Compound & Symmetry & Case & Functional & Result \\
\hline
Zn6SeTe5 & C2, monoclinic & (100) slab, 19.1 Å thick layer & PW91 & CBM depth below vacuum 3.67 eV \\
In2AsSb & P3m1, trigonal & (11-20) slab, 6.7 Å thick layer & GGA-PBEsol & mean NN distance 2.675 Å; distance between the top and bottom atomic planes of the slab 5.165 Å; smallest interatomic separation 2.606 Å \\